{"compound": "OH-covered wurtzite CoO(0001) (5.7 bridging OH/nm²) as a model for the native oxide on Co", "system": "H2 adsorbed on a full inhibitor layer of 3-hexyne (bound by hexyne + H* → C6H11*; 2.8 per nm²), 1.40 nm² cell", "method": "transition-state theory on optB88-vdW//r2SCAN+rVV10", "remark": "r2SCAN+rVV10 missed its lab check on layers' densities and losses; this method nearly closes the oxide's gap", "base-10 logarithm of the rate constant for desorption of the intact molecule in s⁻¹ at 150 °C": 11.2, "base-10 logarithm of the rate constant for desorption of the intact molecule in s⁻¹ at 250 °C": 11.2, "base-10 logarithm of the rate constant for desorption of the intact molecule in s⁻¹ at 350 °C": 11.2, "base-10 logarithm of the rate constant for desorption of the intact molecule in s⁻¹ at 450 °C": 11.1}
{"compound": "a-Al2O3 (7.2 OH/nm²)", "system": "reaction O-H* + MoO2Cl2 → O-MoO2Cl* + HCl at a full inhibitor layer of (dimethylamino)dimethyl(3,3,3-trifluoropropyl)silane (bound by SiMe2(C2H4CF3)(NMe2) + H* → SiC5H10F3* + C2H7N; 1.8 per nm²), less one molecule per cell,, 1.11 nm² cell, gas at 10 Pa", "method": "transition-state theory on HSE06-D3(BJ)//r2SCAN+rVV10", "remark": "not checked against measurements; one patch of a glass that a learned potential made; the slab has a lower form; with estimated vibrations", "log10(r_net / s⁻¹) per site at 250 °C, competing reactions neglected": 4.1, "log10(r_net / s⁻¹) per site at 400 °C, competing reactions neglected": 4.1, "log10(r_net / s⁻¹) per site at 550 °C, competing reactions neglected": 3.8}
{"compound": "bare (110) face of tungsten", "system": "reaction HfCl4 → HfCl3* + Cl* at a full inhibitor layer of benzoic acid (bound by PhCOOH → C7H5O2* + ½ H2; 2.0 per nm²), less one molecule per cell,, 1.48 nm² cell, gas at 10 Pa", "method": "transition-state theory on rev-vdW-DF2//r2SCAN+rVV10", "remark": "not checked against measurements; the product can fall back, so it assumes a further step that takes 1 s; with estimated vibrations", "log10(r_net / s⁻¹) per site at 150 °C, competing reactions neglected": -4.3, "log10(r_net / s⁻¹) per site at 250 °C, competing reactions neglected": -3.4, "log10(r_net / s⁻¹) per site at 350 °C, competing reactions neglected": -2.8}
{"compound": "bare Cu(111)", "system": "tricarbonyl(trimethylenemethane)ruthenium adsorbed on a full inhibitor layer of octylphosphonic acid (bound by OctPO3H2 → PC8H18O3* + ½ H2; 5.4 per nm²), less one molecule per cell,, 1.48 nm² cell", "method": "r2SCAN+rVV10", "remark": "not checked against measurements; the reference layer relaxed to a lower form", "molecular adsorption energy (negative if bound) [eV]": -0.37}
{"compound": "low-cristobalite SiO2(101) carrying 4.9 single (non-geminal) silanols per nm²", "system": "reaction O-H* + HfCl4 → O-HfCl3* + HCl at a full inhibitor layer of (dimethylamino)trimethylsilane (bound by SiMe3(NMe2) + H* → SiC3H9* + C2H7N; 2.5 per nm²), 1.63 nm² cell", "method": "rev-vdW-DF2//r2SCAN+rVV10", "remark": "not checked against measurements", "ΔE_rxn (separated reactants → adsorbed products) [eV]": 0.59, "energy of the separated products relative to the separated reactants [eV]": 0.76}
{"compound": "a-HfO2 (6.7 OH/nm²)", "system": "reaction Hf(NMe2)4 → HfC8H24N4(H)* (in which the surface's O-H bond parts, with what it took from the surface in brackets; Hf(NMe2)4 = tetrakis(dimethylamido)hafnium) at a full inhibitor layer of CF3C2H4SH (bound by CF3C2H4SH + OH* → C3H4SF3* + H2O; 3.3 per nm²), 1.19 nm² cell", "method": "ωB97M-V//r2SCAN+rVV10", "remark": "not checked against measurements; from a constrained structure, not a true saddle; one patch of a glass that a learned potential made", "apparent activation energy relative to the separated reactants [eV]": -0.65, "activation energy Ea referenced to the adsorbed state [eV]": 0.24}
{"compound": "pristine TiN(100)", "system": "reaction Hf(MeCp)2Me2 → Hf(MeCp)2Me* + Me* (Hf(MeCp)2Me2 = dimethylbis(methylcyclopentadienyl)hafnium), 1.78 nm² cell", "method": "rev-vdW-DF2//r2SCAN+rVV10", "remark": "r2SCAN+rVV10 missed its lab check on barriers; from a constrained structure, not a true saddle; its electronic state is in doubt", "activation energy Ea referenced to the adsorbed state [eV]": 1.26, "apparent activation energy relative to the separated reactants [eV]": 0.28}
{"compound": "Si(100)-(2×1), with one Cl on each dimer atom", "system": "reaction Ru(PhEt)(Et-chd) → Ru(PhEt)* + Et-chd (Ru(PhEt)(Et-chd) = (1-ethyl-1,4-cyclohexadiene)(ethylbenzene)ruthenium), 1.18 nm² cell, gas at 10 Pa", "method": "transition-state theory on rev-vdW-DF2//r2SCAN+rVV10", "remark": "not checked against measurements", "kB T² d ln k_des/dT for the gaseous product at 250 °C [eV]": 0.40, "log10(k_des/s⁻¹) of the gaseous product at 250 °C": 12.7}
{"compound": "amorphous MoO3 with 4.1 OH per nm² (a model of molybdenum's native oxide)", "system": "reaction Ru(EtCp)2 → C14H17Ru* + H* (by C-H scission; Ru(EtCp)2 = bis(ethylcyclopentadienyl)ruthenium) at a full inhibitor layer of bis(dimethylamino)dimethylsilane (bound by SiMe2(NMe2)2 + H* → SiC4H12N* + C2H7N; 2.0 per nm²), less one molecule per cell,, 1.46 nm² cell", "method": "r2SCAN+rVV10", "remark": "not checked against measurements; from a constrained structure, not a true saddle; one patch of a glass that a learned potential made", "apparent activation energy relative to the separated reactants [eV]": 0.13, "change in transition-state energy due to the inhibitor (inhibited − uninhibited, most favorable site on each) [eV]": 0.07}
{"compound": "bare cubic TaN(100), distorted", "system": "(2,4-dimethylpentadienyl)(ethylcyclopentadienyl)ruthenium adsorbed, 1.54 nm² cell, gas at 10 Pa", "method": "transition-state theory on rev-vdW-DF2//r2SCAN+rVV10", "remark": "not checked against measurements; crowded by its periodic images; its electronic state is in doubt; the adsorbed molecule has a nearly broken bond; the ideal slab's distortion is peculiar to this cell", "common logarithm of the fraction of sites occupied by the intact molecule at equilibrium at 250 °C, disregarding reactions": 0.0}
{"compound": "bare CoSi2(111) slab with a Si-Co-Si top trilayer", "system": "tetrakis(dimethylamido)hafnium adsorbed on a full inhibitor layer of butanethiol (bound by BuSH → C4H9S* + H*; 3.6 per nm²), less one molecule per cell,, 1.10 nm² cell", "method": "transition-state theory on r2SCAN+rVV10", "remark": "not checked against measurements; with estimated vibrations", "Arrhenius activation energy for molecular desorption (250 °C) [eV]": 0.96, "log10 of the desorption prefactor of the molecularly adsorbed species in s⁻¹ at 250 °C": 19.1, "base-10 logarithm of the rate constant for desorption of the intact molecule in s⁻¹ at 150 °C": 7.6, "base-10 logarithm of the rate constant for desorption of the intact molecule in s⁻¹ at 250 °C": 9.9, "base-10 logarithm of the rate constant for desorption of the intact molecule in s⁻¹ at 350 °C": 11.3}
{"compound": "bare (0001) face of ruthenium", "system": "reaction Ru(tmm)(CO)3 → Ru(tmm)(CO)2* + CO* (Ru(tmm)(CO)3 = tricarbonyl(trimethylenemethane)ruthenium) at a full inhibitor layer of CF3C2H4SH (bound by CF3C2H4SH → C3H4SF3* + ½ H2; 5.7 per nm²), 1.57 nm² cell, gas at 10 Pa", "method": "transition-state theory on rev-vdW-DF2//r2SCAN+rVV10", "remark": "not checked against measurements; from a constrained structure, not a true saddle; the inhibitors move aside, over an unknown barrier; with estimated vibrations", "Arrhenius activation energy at 250 °C, relative to the adsorbed state [eV]": 6.04, "log10 of the forward rate constant from the adsorbed state (s⁻¹) at 250 °C": -45.7, "log10 of the reactive sticking coefficient at 250 °C": -62.2}